DD-RSH-CAM predicts that a Hf substitutional on C in Si2CN4 [Aea2, #41] (remark: this charge state isn't settled) has a nearest-neighbour Hf–N distance, charge state +1 of 1.81 Å, a distance of the Hf atom from the lattice site, charge +1 of 1.91 Å, a nearest-neighbour Hf–N distance, charge state 0 of 1.85 Å, a distance of the Hf atom from the lattice site, charge 0 of 1.46 Å, a nearest-neighbour Hf–N distance, charge state -1 of 1.87 Å and a distance of the Hf atom from the lattice site, charge -1 of 1.31 Å.